Calculated properties

Within r2SCAN+SOC, the (112̄0) face of Hf₄C₃ (No. 166) (slab thickness = 6.5 Å) is found to have a near-Fermi-level density of states (DOS, window half-width ≈ 0.2 eV) of 0.472 states/eV per atom.
The (110) face of Ba₅Zn₄Ga (No. 123) (slab thickness = 5.6 Å) was studied in hybrid DFT (HSE06), where its WF equals 2.35 eV.
InGaSSe (No. 31) was studied in DFT (LDA), where its m_e* equals 0.20 m₀.
The (001) face of AuAg₃ (No. 63) (slab thickness = 9.4 Å) was studied in DFT (PBEsol), where its near-Fermi-level density of states (DOS, window half-width ≈ 0.2 eV) equals 0.240 states/eV per atom.
The (101̄0) face of MgCdZnSe₃ (No. 186) (slab thickness = 3.6 Å) was studied in DFT (PBEsol), where its valence band maximum below the vacuum level equals 5.67 eV.
Sn substituting for Ga in Zr6CuGa2 (P31m) (1 in 12) was studied in DFT (r2SCAN), where its near-Fermi-level density of states (DOS, window half-width ≈ 0.4 eV) equals 1.037 states/eV per atom.
The (112̄0) face of Ba₂AuCu (No. 160) (slab thickness = 9.1 Å) was studied in DFT (r2SCAN), where its near-Fermi-level density of states (DOS, window half-width ≈ 0.2 eV) equals 0.614 states/eV per atom.
Within DFT (PBEsol), the (010) face of KHfO₃ (No. 15) (slab thickness = 11.4 Å) is found to have a valence band maximum below the vacuum level of 2.42 eV.
Within hybrid DFT (HSE06), a neutral Ru vacancy in BaRuRhP₂ (No. 119) (25-atom supercell, referenced to the pure elements) (remark: doubtful: it includes the strain energy of another functional's geometry) is found to have a defect formation energy of 2.52 eV.
Within CHGNet 0.3.0+D3(BJ) (machine-learned potential), the (110) face of LuNbO₄ (No. 12) (slab thickness = 11.3 Å) is found to have a specific surface energy of 0.74 J/m2.
A sheet of TiSnPt2Se8 (Cm) (1 layer) was studied in rVV10, where its electron affinity equals 4.95 eV.
A Sc-on-Ir substitution (13-fold site) in Ir₃Si (No. 140) (substitution level 1/24) was studied in DFT (PBEsol), where its ΔE_sub equals -1.14 eV.